First-principles data

* Ba2 Bi2 Zn1 (space group Ibam), +1.5% isotropic strain within the (010) plane: MACE-MPA-0 (machine-learned potential) strain energy per atom 3.147 meV per atom, average of the two in-plane principal stresses (tension taken as positive) 0.837 GPa
* alpha-PbO2 (space group Pbcn), +1% biaxial strain in the (100) plane: DFT (LDA) (remark: doubtful: it relaxed to a cell whose proportions differ from the given one's by over 8%) strain energy per atom 0.973 meV per atom, average of the two in-plane principal stresses (tension taken as positive) 1.031 GPa
* PbZnO2 (space group P4/nmm), +3% biaxial strain in the (001) plane: DFT-PBEsol strain energy per atom 19.55 meV per atom, average of the two in-plane principal stresses (tension taken as positive) 6.018 GPa
* LiAgF2 (space group Cm), -1.6% uniaxial strain along [100]: PET-MAD-S 1.6 (machine-learned potential) strain energy per atom 0.527 meV per atom, uniaxial stress (+ tensile, − compressive) -0.889 GPa
* Tl-2201 (Tl2Ba2CuO6) (space group I4/mmm), -1.5% strain along the [001] axis, no transverse cell relaxation: PET-OMAD-S (machine-learned potential) strain energy per atom 1.349 meV per atom, uniaxial stress (+ tensile, − compressive) -1.882 GPa
* Nb1 Pt1 Ru5 Ta1 (space group Pmm2), -2% isotropic strain within the (001) plane: MACE-MPA-0 (machine-learned potential) strain energy per atom 15.92 meV per atom, average of the two in-plane principal stresses (tension taken as positive) -8.697 GPa
* As2 In4 P1 Sb1 (space group Pmm2), +1.2% isotropic strain within the (001) plane: DFT (LDA) strain energy per atom 1.914 meV per atom, average of the two in-plane principal stresses (tension taken as positive) 0.888 GPa
* A15 Zr3Au (space group Pm-3n), +2% isotropic strain within the (110) plane: PET-OMat-S (machine-learned potential) strain energy per atom 10.18 meV per atom, average of the two in-plane principal stresses (tension taken as positive) 3.785 GPa
* defect chalcopyrite ZnIn2Se4, -2% isotropic strain within the (001) plane: DFT-PBEsol strain energy per atom 3.702 meV per atom, average of the two in-plane principal stresses (tension taken as positive) -1.152 GPa
* Al2 Co1 Ni1 (space group Pm), +1.6% isotropic strain within the (001) plane: PET-OMat-S (machine-learned potential) strain energy per atom 5.618 meV per atom, average of the two in-plane principal stresses (tension taken as positive) 4.343 GPa
* HfO2 (space group P42/nmc), -3% biaxial strain in the (001) plane, other dimensions held: DFT-PBE strain energy per atom 39.82 meV per atom, average of the two in-plane principal stresses (tension taken as positive) -20.48 GPa
* B1 N1 (space group Fmm2), -3% strain along the [010] axis, no transverse cell relaxation: GFN1-xTB (tight binding) strain energy per atom 0.324 meV per atom, uniaxial stress (+ tensile, − compressive) -0.400 GPa
* Hf1 O6 Ru1 Sr2 (space group C2/m), biaxially strained by +4.5% in the (001) plane, cell otherwise fixed: MACE-MPA-0 (machine-learned potential) strain energy per atom 54.48 meV per atom, average of the two in-plane principal stresses (tension taken as positive) 13.50 GPa
* Al1 N1, -1% isotropic strain within the (0001) plane: MEAM (force field) strain energy per atom 2.389 meV per atom, average of the two in-plane principal stresses (tension taken as positive) -3.739 GPa
* Cu6 Mo1 S8 Sn1 (space group Pm), -1% isotropic strain within the (001) plane: DFT-PBEsol strain energy per atom 1.494 meV per atom, average of the two in-plane principal stresses (tension taken as positive) -1.208 GPa
* Tl2TaNbO6 (space group P4/mmm), +3% uniaxial strain along [110]: MACE-MPA-0+D3(BJ) (machine-learned potential) strain energy per atom 8.058 meV per atom, uniaxial stress (+ tensile, − compressive) 6.390 GPa